At the DFT-PBEsol level, a 4-atom Zn cluster on Cu(111) (lowest form found, unreacted with the surface) (remark: the same calculation in r2SCAN+rVV10 missed its lab check; a larger cell may hold a lower, longer shape) shows a binding energy per atom against isolated adatoms (positive if bound) of 0.07 eV, an energy to detach one atom as an isolated adatom of 0.02 eV, an energy per atom relative to the bulk metal of 0.10 eV, a binding energy per atom against free atoms (positive if bound) of 1.49 eV and an energy to split into adsorbed clusters of 2 and 2 atoms of 0.29 eV.
According to DFT-PBEsol, Cu_4 on Cl-terminated Si(100)-(2×1), one Cl per dimer atom (lowest form found, unreacted with the surface) (remark: the same calculation in r2SCAN+rVV10 missed its lab check; an atom lies within the surface; includes the cost of raising sunken adatoms to the surface; rests on an intact structure that is metastable against reacting with the surface) has a binding energy per atom against isolated adatoms (positive if bound) of 0.35 eV and an energy to detach one atom as an isolated adatom of 0.50 eV.
According to DFT-PBEsol, a 3-atom Pd cluster on bare cubic TaN(100), distorted (lowest form found, unreacted with the surface) (remark: the same calculation in r2SCAN+rVV10 missed its lab check; a soft, vacancy-free slab, unlike the real crystal) has a binding energy per atom against isolated adatoms (positive if bound) of 0.36 eV, an energy to detach one atom as an isolated adatom of 0.60 eV, an energy per atom relative to the bulk metal of 0.73 eV and a binding energy per atom against free atoms (positive if bound) of 3.72 eV.
According to r²SCAN+rVV10, a 6-atom Pd cluster on Ag(111) (lowest form found, unreacted with the surface) (remark: this method missed its lab check; rests on an intact structure that is metastable against reacting with the surface) has a binding energy per atom against isolated adatoms (positive if bound) of 0.60 eV, an energy to detach one atom as an isolated adatom of 0.85 eV, a binding energy per atom against free atoms (positive if bound) of 3.66 eV, an energy to split into adsorbed clusters of 4 and 2 atoms of 1.23 eV and an energy to split into adsorbed clusters of 3 and 3 atoms of 1.26 eV.
According to r²SCAN+rVV10, a cluster of 3 Ru atoms on the bare InP(110) surface (lowest form found, including any reaction with the surface) (remark: this method missed its lab check; an atom lies within the surface; it reacts with the surface, and a lower structure may well be missing) has a binding energy per atom against isolated adatoms (positive if bound) of 0.88 eV and an energy per atom relative to the bulk metal of 0.90 eV.
At the r²SCAN+rVV10 level, Co_5 cluster supported on a MoTe₂ monolayer (lowest form found, unreacted with the surface) (remark: this method missed its lab check; an atom lies within the surface; includes the cost of raising sunken adatoms to the surface; rests on an intact structure that is metastable against reacting with the surface) shows a binding energy per atom against isolated adatoms (positive if bound) of -0.54 eV.
According to DFT-PBEsol, 4-atom Fe cluster on the Ti(0001) surface (lowest form found, unreacted with the surface) (remark: the same calculation in r2SCAN+rVV10 missed its lab check; includes a change of the slab's own moment; the program warned about an electronic state; the slab's magnetism may be an artefact; its magnetic state differs between methods) has a binding energy per atom against isolated adatoms (positive if bound) of 0.04 eV, an energy per atom relative to the bulk metal of 0.35 eV, a binding energy per atom against free atoms (positive if bound) of 5.30 eV and an energy to split into adsorbed clusters of 2 and 2 atoms of 0.35 eV.
According to r²SCAN+rVV10, a cluster of 3 Mg atoms on the bare TiC(100) surface (lowest form found, unreacted with the surface) (remark: this method missed its lab check) has a binding energy per atom against isolated adatoms (positive if bound) of 0.39 eV, an energy to detach one atom as an isolated adatom of 0.64 eV, an energy per atom relative to the bulk metal of 0.26 eV and a binding energy per atom against free atoms (positive if bound) of 1.55 eV.
According to RPBE, 2-atom Sn cluster on the Ir(111) surface (lowest form found, unreacted with the surface) (remark: the same calculation in r2SCAN+rVV10 missed its lab check) has a binding energy per atom against isolated adatoms (positive if bound) of 0.03 eV, an energy to detach one atom as an isolated adatom of 0.05 eV and a binding energy per atom against free atoms (positive if bound) of 4.10 eV.
At the rev-vdW-DF2 level, a 5-atom Mn cluster on monolayer 1T-HfS2 (lowest form found, unreacted with the surface) (remark: the same calculation in r2SCAN+rVV10 missed its lab check; a cluster changed between flat and heaped in this method; the flat form isn't level) shows a binding energy per atom against isolated adatoms (positive if bound) of -0.23 eV, an energy to detach one atom as an isolated adatom of 0.30 eV, a binding energy per atom against free atoms (positive if bound) of 2.44 eV and an energy to split into adsorbed clusters of 3 and 2 atoms of 0.13 eV.
At the r²SCAN+rVV10 level, Mn_2 cluster on the clean W-terminated WC(0001) surface (lowest form found, unreacted with the surface) (remark: this method missed its lab check) shows a binding energy per atom against isolated adatoms (positive if bound) of 0.08 eV, an energy to detach one atom as an isolated adatom of 0.16 eV and a binding energy per atom against free atoms (positive if bound) of 3.14 eV.
At the rev-vdW-DF2 level, a cluster of 2 W atoms on the bare GaN(10-10) surface (lowest form found, unreacted with the surface) (remark: the same calculation in r2SCAN+rVV10 missed its lab check; the intact adatom is only metastable; rests on an intact structure that is metastable against reacting with the surface) shows a binding energy per atom against isolated adatoms (positive if bound) of 0.62 eV and an energy to detach one atom as an isolated adatom of 1.25 eV.
At the r²SCAN+rVV10 level, a 2-atom Mn cluster on α-cristobalite SiO2(101) with 2.4 OSiMe3 and 2.4 OH per nm² (lowest form found, unreacted with the surface) (remark: this method missed its lab check; an atom lies within the surface; may include a change of the surface itself; rests on an intact structure that is metastable against reacting with the surface) shows a binding energy per atom against isolated adatoms (positive if bound) of 0.32 eV and an energy to detach one atom as an isolated adatom of 0.64 eV.
At the rev-vdW-DF2 level, a 2-atom In cluster on β-Si3N4(10-10) with 4.5 NH2 and 4.5 NH per nm² (lowest form found, unreacted with the surface) (remark: the same calculation in r2SCAN+rVV10 missed its lab check) shows a binding energy per atom against isolated adatoms (positive if bound) of 0.37 eV, an energy to detach one atom as an isolated adatom of 0.75 eV and a binding energy per atom against free atoms (positive if bound) of 1.16 eV.
According to rev-vdW-DF2, Nb_2 cluster supported on a MoSe₂ monolayer (lowest form found, unreacted with the surface) (remark: the same calculation in r2SCAN+rVV10 missed its lab check; rests on an intact structure that is metastable against reacting with the surface) has a binding energy per atom against isolated adatoms (positive if bound) of 1.19 eV, an energy to detach one atom as an isolated adatom of 2.38 eV and an energy per atom relative to the bulk metal of 3.70 eV.
According to HSE06+D3(BJ)//r²SCAN+rVV10, the Mn_2 cluster on the clean wurtzite ZnO(10-10) surface (lowest form found, unreacted with the surface) (remark: the same calculation in r2SCAN+rVV10 missed its lab check; the intact adatom is only metastable; the program warned about an electronic state) has a binding energy per atom against isolated adatoms (positive if bound) of 0.16 eV and an energy to detach one atom as an isolated adatom of 0.32 eV.